{"compound": "α-cristobalite SiO2(101) with 4.9 single silanols per nm²", "system": "band of the bend of OH bonded to Si (the lower in wavenumber of 2 such; one mode per cell) at the reacting site after the step Mg-O-H* + Hf(NMe2)4 → Mg-O-Hf(NMe2)3* + HNMe2 (earlier: MgCp2 binds at O-H and loses Cp as CpH, then H2O replaces the grafted group's Cp with OH, releasing CpH), 1.6 nm² cell", "method": "DFT (PBEsol)", "remark": "such values missed their lab check in r2SCAN+rVV10; the product may have lower forms", "harmonic vibrational frequency [cm-1]": 1027}